DFT results

## Ti$_{5}$PdSb$_{2}$ [I4/mcm], (100) surface, 10.4 Å slab
PBEsol results
density of states within about 0.2 eV of the Fermi level: 1.284 states/eV per atom

## Ti4InGeN2 [P-6m2], (11-20) surface, 6.0 Å film
HSE06 results
density of states within about 0.2 eV of the Fermi level: 0.345 states/eV per atom

## Y$_{2}$NiZn [P4/mmm], (110) surface, 12.1 Å slab
mBEEF results
density of states within about 0.2 eV of the Fermi level: 0.704 states/eV per atom

## vanadium metal [Fd$\bar{3}$m], (001) surface, 8.0 Å slab
v2-sregTM results
density of states within about 0.2 eV of the Fermi level: 1.146 states/eV per atom

## Sr$_{2}$Ir$_{2}$Si [C2/c], (010) surface, 9.2 Å slab
v2-sregTM results
density of states within about 0.2 eV of the Fermi level: 0.630 states/eV per atom

## V3Ru4Zn [R-3m], (11-20) surface, 6.3 Å film
HSE06 results
density of states within about 0.2 eV of the Fermi level: 0.476 states/eV per atom

## TiNb$_{4}$ [C2/m], (100) surface, 6.7 Å slab
SG4 results
density of states within about 0.2 eV of the Fermi level: 1.294 states/eV per atom

## Mo$_{2}$Zn [P$\bar{3}$m1], (10$\bar{1}$0) surface, 19.1 Å slab
PBEsol results
density of states within about 0.2 eV of the Fermi level: 0.632 states/eV per atom

## Pd$_{5}$AgSn$_{3}$ [P6$_{3}$/mcm], (10$\bar{1}$0) surface, 13.7 Å slab
PBEsol results
remark: doubtful
density of states within about 0.2 eV of the Fermi level: 0.398 states/eV per atom

## Sc3Se [Cmcm], (001) surface, 8.5 Å film
LDA results
density of states within about 0.2 eV of the Fermi level: 1.337 states/eV per atom

## Nb8Au [I4/mmm]
HISS results
density of states within about 0.2 eV of the Fermi level: 0.676 states/eV per atom

## YPdNiIn, film, in (110) orientation,, thickness ~9 Å, Sn replacing the outermost In atoms
HISS+SOC results
density of states within about 0.2 eV of the Fermi level: 0.388 states/eV per atom

## PuIn [P4/mmm]
PBEsol results
density of states within about 0.2 eV of the Fermi level: 2.381 states/eV per atom
mean Fermi velocity: 1.677 10⁵ m/s
spin polarisation near the Fermi level: 81.57 %
largest spin moment on one atom: 5.185 μB

## IrPt$_{2}$B$_{2}$ [C2/m], (001) surface, 10.8 Å slab
vdW-DF results
density of states within about 0.2 eV of the Fermi level: 0.363 states/eV per atom

## SnTe2 [P-3m1], (10-11) surface, 9.3 Å film
optPBE-vdW results
density of states within about 0.2 eV of the Fermi level: 0.801 states/eV per atom

## Ti$_{3}$Ir$_{2}$Ge$_{3}$ [P$\bar{6}$2m], (10$\bar{1}$0) surface, 12.2 Å slab
PBEsol results
density of states within about 0.2 eV of the Fermi level: 0.874 states/eV per atom

## Pt3Ag [R-3m]
r2SCAN results
density of states within about 0.2 eV of the Fermi level: 1.089 states/eV per atom
mean Fermi velocity: 4.184 10⁵ m/s

## Pd$_{8}$AuSn$_{2}$ [C2/m], (100) surface, 13.3 Å slab
HSE06 results
density of states within about 0.2 eV of the Fermi level: 0.361 states/eV per atom

## V$_{3}$Cr$_{5}$ [P4/mmm], (110) surface, 8.1 Å slab
r2SCAN+rVV10 results
density of states within about 0.2 eV of the Fermi level: 0.855 states/eV per atom

## Ta$_{4}$Mo, film, in (001) orientation,, thickness ≈ 8 Å, indexed as {100} in the underlying cubic cell, Zr substituted for the outermost Ta
rVV10 results
density of states within about 0.2 eV of the Fermi level: 1.177 states/eV per atom
spin polarisation near the Fermi level: 0.06 %
largest spin moment on one atom: 0.059 μB

## Ta$_{4}$CoAl [P4/mcc], (110) surface, 8.8 Å slab
HISS results
density of states within about 0.2 eV of the Fermi level: 0.675 states/eV per atom

## Ti2RhC [R-3m], (11-20) surface, 7.4 Å film
r2SCAN+SOC results
density of states within about 0.2 eV of the Fermi level: 0.693 states/eV per atom

## CaNiAgGe [P4/nmm], (100) surface, 9.8 Å slab
MS1 results
density of states within about 0.2 eV of the Fermi level: 0.536 states/eV per atom

## WRu$_{2}$Si [P4/mmm], (110) surface, 8.1 Å slab
LDA results
density of states within about 0.2 eV of the Fermi level: 0.774 states/eV per atom

## Sc$_{2}$InS [R3m], (11$\bar{2}$0) surface, 7.0 Å slab
PBEsol results
density of states within about 0.2 eV of the Fermi level: 0.820 states/eV per atom

## Ca$_{4}$Zn$_{3}$In [I4/mmm], (100) surface, 5.2 Å slab
HSE06 results
density of states within about 0.2 eV of the Fermi level: 0.444 states/eV per atom

## FeCo4Ni3 [R3m], (11-20) surface, 4.9 Å film
PBEsol results
density of states within about 0.2 eV of the Fermi level: 1.226 states/eV per atom
spin polarisation near the Fermi level: -72.59 %
largest spin moment on one atom: 2.958 μB

## AgCu4 [C2/m], (001) surface, 12.4 Å film
HSE06 results
remark: doubtful
density of states within about 0.2 eV of the Fermi level: 0.271 states/eV per atom

## CsRu$_{2}$As$_{2}$ [I4/mmm], (101) surface, 3.9 Å slab
r2SCAN results
remark: doubtful
density of states within about 0.2 eV of the Fermi level: 0.892 states/eV per atom

## Nb2WCN2 [P-6m2]
v2-sregTM results
density of states within about 0.2 eV of the Fermi level: 0.260 states/eV per atom

## ScHfSn, film, in (100) orientation,, thickness ≈ 8 Å, indexed as {110} in the underlying tetragonal cell
HSE06 results
density of states within about 0.2 eV of the Fermi level: 0.755 states/eV per atom

## YHg$_{3}$ [P6$_{3}$/mmc]
HSE06 results
density of states within about 0.2 eV of the Fermi level: 0.387 states/eV per atom